Calculated properties

ordered Al₀.₃In₀.₁Ga₀.₆P (P1) by optB88-vdW => hole effective mass m_h* harmonically averaged over directions 0.244 m0
Ta₆Co₇ (R-3m) by hybrid DFT (HSE06) (remark: doubtful: it includes the strain energy of another functional's geometry) => formation energy from the elements 0.1 eV atom⁻¹
MgS (P42/mnm), (101) surface, 10.5 Å film by DFT (PBEsol) => surface energy γ 0.6 J/m2
Ta4Ga2N (Pbam), (010) surface, 14.7 Å film by rev-vdW-DF2 => calculated band gap E_g 0.0 eV
LaAuSi (Cmcm) by HISS => calculated band gap E_g 0.0 eV
Pd3AsSe (C2/m), (001) surface, 12.8 Å film by DFT (r2SCAN) => surface energy γ 0.5 J/m2
Hf5CN4 (I4/mmm), (001) surface, 11.3 Å film by hybrid DFT (HSE06) => calculated band gap E_g 0.0 eV
V₄MoPt₅ (P4/mmm) by DFT (PBEsol) => a 2.675 Å, lattice parameter c 19.55 Å, density 15.13 g/cm3, mean distance to the closest neighbouring atom 2.675 Å, min. internuclear distance 2.675 Å
Cs2InF5 (P4/mmm), neutral F vacancy (5-fold site), 32-atom cell, from the pure elements by r2SCAN+rVV10 => defect formation energy 5.3 eV
Co₂Ni₃ (110) surface (I4/mmm), 6.9 Å film by DFT (PBEsol) => mean distance to the closest neighbouring atom 2.376 Å, height difference between the highest and lowest nuclei in the film 5.080 Å, min. internuclear distance 2.360 Å
YNp₃H₈ (Pm-3m) by MACE-MPA-0 (machine-learned potential) => modulus of rigidity (Hill average) 29.65 GPa, polycrystalline Young's modulus (Hill) 77.77 GPa, maximum phonon frequency at Γ (simulation cell) 1057 cm-1, excess enthalpy over a mechanical mixture of Fm-3m NpH₂ and Fm-3m YH₂ 7.534 meV atom⁻¹, Hill-averaged Poisson ratio 0.311, longitudinal wave velocity of the polycrystalline aggregate 3.426 km/s
Ag₂ZnAsSe₄ (I-4) by DFT (PBEsol) => formation energy from the elements -0.1 eV atom⁻¹
bcc Fe (Im-3m), (110) surface, 11.8 Å film by DFT (PBEsol) => work function Φ 4.9 eV; vs lab value: work function = 5 eV (single crystal, (110) face)
KHgS (C2/m), (001) surface, 7.1 Å film by PBE0@PBE => calculated lowest direct band-gap energy E_dir 2.707 eV
In₅Sn₂Bi₄ (P2/m), neutral vacancy on the Sn sublattice, 33-atom cell by vdW-DF3-opt2 (remark: doubtful) => electronic density of states near the Fermi level (within about 0.4 eV) 0.494 states/eV per atom
K₂Li₂HfSe₄ (010) surface (C2/m), 8.0 Å film by N12-SX => calculated lowest direct band-gap energy E_dir 2.602 eV
Au₇Bi (Fm-3m), neutral Au-on-Bi antisite, 32-atom cell by r2SCAN+rVV10 => electronic density of states near the Fermi level (within about 0.4 eV) 0.276 states/eV per atom
Cs₂HgClBr₃ (100) surface (Immm), 13.6 Å film by DFT (PBEsol) => calculated band gap E_g 1.2 eV
ordered Ba₀.₅Sr₀.₅YF₅ (C2/m) by MS1 (remark: doubtful: it includes the strain energy of another functional's geometry) => formation energy from the elements -4.0 eV atom⁻¹
Zr4RuAlC2 (P-6m2) by MS1 => electronic density of states near the Fermi level (within about 0.2 eV) 0.603 states/eV per atom
Y2AuZn (P4/mmm), Ag substituting for Au, 1 in 8 by DFT (r2SCAN) => a 3.595 Å, lattice parameter c 7.059 Å, mean distance between the dopant and its 8 nearest neighbours 3.127 Å, volume change per atom 0.189 %
Cs₄Sn₃PbBr₁₂ (I4/m) by hybrid DFT (HSE06) => cell volume per atom 40 Å3/atom
Ca₄H₇F (P-43m) by DFT (PBEsol) => conduction-band effective mass 0.56 m0
NiSi, (001) film, about 8 Å thick, with Co for the outermost Ni by MGGAC => calculated band gap E_g 0.0 eV
ordered Mo₁.₅W₀.₅S₃ (Pm) by GFN1-xTB (tight binding) (remark: doubtful: it relaxed to a cell whose proportions differ from the given one's by over 8%) => cell volume per atom 18 Å3/atom
Fe₅NiAl₆ (Cmmm) by DFT (PBEsol) => longitudinal wave velocity of the polycrystalline aggregate 7.447 km/s, transverse elastic wave velocity in the polycrystal 4.259 km/s, elastic Debye temperature θ_D 624.4 K
Ca₂AuNi₃Ge₄ (P-4m2) by hybrid DFT (HSE06) => electronic density of states near the Fermi level (within about 0.4 eV) 0.370 states/eV per atom
ordered BaAs₂.₅P₀.₅ (Cm) by TPSS (remark: doubtful: it includes the strain energy of another functional's geometry) => excess enthalpy over a mechanical mixture of C2/m BaP₃ and C2/m BaAs₃ 9.021 meV atom⁻¹
IrRh3 (Pm-3m), Co substituting for Rh, 1 in 24 by hybrid DFT (HSE06) (remark: doubtful) => substitution energy -0.5 eV
SrCuO₂ (Cmcm), O-site S (3-fold site), 1 in 16 by DFT (r2SCAN) => substitution energy 2.4 eV
Pd₈SnAs₂ (100) surface (P-1), 4.5 Å film by DFT (PBEsol) => surface energy γ 1.3 J/m2
Li2PbGeCl6 (R3) by hybrid DFT (HSE06) => calculated largest gap near E_F 4.762 eV, calculated gap between the highest occupied and lowest unoccupied levels 4.762 eV